Formula; Symmetry; Case; Theory; Remark; Result
Au-In compound AuIn2; Fm-3m, cubic; -; LAK; doubtful; average DOS within approximately ±0.4 eV of the Fermi level 0.295 states/eV per atom
Mg-Ir compound MgIr2; P63/mmc, hexagonal; (10-10) face, film thickness 8.9 Å; MACE-MPA-0 (machine-learned potential); -; surface formation energy 1.70 J/m2
tin titanium oxide SnTi3O7; P21/m, monoclinic; Bi_Sn center, 1 of 4 replaced; HSE; doubtful: it includes the strain energy of another functional's geometry; energy of substitution 1.21 eV
Zr3Hf5N8O4; Imm2, orthorhombic; -; MS-B86bl; doubtful; direction-averaged hole mass mh (harmonic mean) 0.567 m₀